Simulation summary

(010)-oriented YF<sub>3</sub> surface, ligand transfer F* + SiHCl(CH3)2 → Cl* + SiHF(CH3)2, which hands Cl to a top Y atom (originally bonded to 8 F), periodic surface cell, 1.66 nm² in area
functional: HSE06-D3(BJ)//r²SCAN+rVV10
remark: not checked against measurements
E<sub>ads</sub> before reaction (negative = bound): -0.65 eV
reaction energy ΔE = E(separated products) − E(separated reactants): -0.30 eV
reaction energy before product desorption, relative to the separated reactants: -1.03 eV
desorption energy (E<sub>des</sub>) of the gas-phase product: 0.74 eV

the gas-phase oxidative addition RhCp + Si2H6 → Rh(SiH3)2Cp
functional: CCSD(T)//ωB97X-D3(BJ)
remark: the same calculation in ωB97M-V missed its lab check on transition metals' reaction enthalpies
ΔH of reaction at 298 K: -229.9 kJ mol⁻¹

bare rutile SnO2(110), ordered monolayer of the phosphonic acid C18H39O3P (R-PO(OH)2 → RPO3H* + H*, R = octadecyl, H* on a surface anion), 2.33 molecules per nm², 1 per cell
functional: rev-vdW-DF2
remark: this kind of calculation missed its lab check; sensitive to the slab's thickness; such changes were mostly too negative; protons moved, so the layer isn't quite the equation's product
work function change upon coating (vacuum level shift, no band bending): -1.22 eV

the reaction chain-C6* → CCCCC* + C* on Mo(321), chain-C6: a chain of bare carbon atoms
functional: harmonic transition-state theory on r²SCAN+rVV10//rev-vdW-DF2
remark: the same calculation in rev-vdW-DF2 missed its lab check on barriers
log₁₀ of the forward rate constant k<sub>f</sub> (s⁻¹) at 200 °C: 0.4
log₁₀ of the forward rate constant k<sub>f</sub> (s⁻¹) at 300 °C: 2.5
log₁₀ of the forward rate constant k<sub>f</sub> (s⁻¹) at 400 °C: 4.1
log10(k<sub>rev</sub>/s⁻¹) at 300 °C, per site at unit coverages: -0.4